Computed values

With MACE-MPA-0 (machine-learned potential), we obtain for SnPb₄Te₂S₃ [C2/m, No. 12] a bulk modulus B of 41 GPa.
With MACE-MPA-0 (machine-learned potential), we obtain for a neutral Lu monovacancy (V_Lu) in LuRbSe₂ [R3̄m, No. 166] (28-atom cell, from the pure elements) an E_f of 6.8 eV.
With r2SCAN, we obtain for Cd₂MgC₃N₆(010) [C2/m, No. 12] (5.2 Å film) a mean distance to the closest neighbouring atom of 1.460 angstrom, an extent of the slab's atomic coordinates along the surface normal of 3.298 angstrom and a minimum nearest-neighbour distance of 1.223 angstrom.
With LDA, we obtain for Cu₃Ba₂YO₇ [Pmmm, No. 47] (remark: doubtful) a density of electronic states g(E) within roughly 0.4 eV on either side of the Fermi level of 0.429 states/eV per atom.
With SevenNet-0 (machine-learned potential), we obtain for a neutral Al monovacancy (V_Al) (site 5 of 5) in Al₅GaN₆ [P3m1, No. 156] (48-atom cell, from the pure elements) an E_f of 8.9 eV.
Calculations on a (010) thin film of SnHfO₄ (about 7 Å thick ({100} on the underlying tetragonal axes)) with HSE06@PBE yield a calculated electronic band gap of 3.9 eV.
Calculations on an Al dopant on a Mo site (Al_Mo) in NbMoTe₄ [P6̄m2, No. 187] (1 in 4) with PET-MAD-S 1.6 (machine-learned potential) (remark: doubtful: it includes the strain energy of another functional's geometry) yield a substitution energy of 1.5 eV.
With LAK, we obtain for a N dopant on a C site (N_C) (next to 6 Ta) in AlTaHfC [P3̄m1, No. 164] (1 in 8) (remark: doubtful: it includes the strain energy of another functional's geometry) a substitution energy of -0.3 eV.